Calculated properties

| Compound | Functional | Remark | Thermochemical threshold at 0 K [eV] |
|---|---|---|---|
| gas-phase dissociative ionization e⁻ + GeF4(SMe2) → GeF3(SMe2)⁺ + F + 2 e⁻ | ωB97M-V//ωB97X-D3(BJ) | not checked against measurements | 11.81 |